formula & functional & remark & result \\
\hline
lanthanum disilicide/aluminum phosphide (001) interface & r2SCAN with HSE06 band edges & this method failed a lab check: a barrier's change between two contacts on one III–V crystal; this method failed a lab check: a barrier's change between two nitrides or other such compounds on Si or Ge & ΦBn 0.816 eV; ΦBp 1.44 eV \\
nickel ferrite (100) [spinel (110)] with a Sc5Si3(10-10) overlayer & r2SCAN+rVV10 with HSE06 band edges & this method failed a lab check: a barrier's change between two metals on one substrate & ΦBn 0.864 eV; ΦBp 1.65 eV \\
Fm-3m Au(110) on R3m CsGeI3(11-20), fit 2 & r2SCAN+rVV10 with HSE06 band edges & this method failed a lab check: a barrier's change between two metals on one substrate & ΦBn 1.14 eV; ΦBp -0.0752 eV \\
film of a-Al0.9In0.1O0.91N0.39 on 4H-SiC & r2SCAN with hybrid band edges & a learned potential made the glass; this method failed a lab check: barrier for electrons & conduction-edge offset (Al0.9In0.1O0.91N0.39 relative to 4H-SiC) -0.302 eV \\
monoclinic hafnium oxide (10-1) with a platinum diselenide (0001) overlayer & r2SCAN+rVV10 with HSE06 band edges & this method failed a lab check: a barrier's change between two metals on one substrate & ΦBn 3.34 eV; ΦBp 2.33 eV \\
rhombohedral oxyfluoride-type yttrium oxyfluoride (0001) covered by iridium(001) & r2SCAN+rVV10 with HSE06 band edges & - & ΦBn 4.13 eV \\
tin dioxide (101) with a ditantalum nitride (11-2-1) overlayer & r2SCAN+rVV10 with HSE06 band edges & this method failed a lab check: a barrier's change between two metals on one substrate & ΦBn -0.237 eV; ΦBp 3.09 eV \\
strontium monogermanide/silicon(110) interface & r2SCAN with HSE06 band edges & - & ΦBn 0.539 eV; ΦBp 0.580 eV \\
strontium titanate (100) with a manganese arsenide (10-10) overlayer, lattice match 2 & r2SCAN+rVV10 with HSE06 band edges & this method failed a lab check: a barrier's change between two metals on one substrate & ΦBn 0.495 eV; ΦBp 2.84 eV \\
Fm-3m Au(111) on P-3m1 SrMg2N2(0001) & r2SCAN+rVV10 with HSE06 band edges & this method failed a lab check: a barrier's change between two metals on one substrate & ΦBn 1.90 eV; ΦBp 1.05 eV \\
4H silicon carbide (0001)A with a lutetium(0001) overlayer & r2SCAN+rVV10 with HSE06 band edges & this method failed a lab check: a barrier's change between two metals on one substrate & ΦBn 1.62 eV; ΦBp 1.52 eV \\
cubic carbon(100) with a titanium(0001) overlayer, lattice match 3 & r2SCAN+rVV10 with HSE06 band edges & this method failed a lab check: a barrier's change between two metals on one substrate & ΦBn 3.71 eV; ΦBp 1.59 eV \\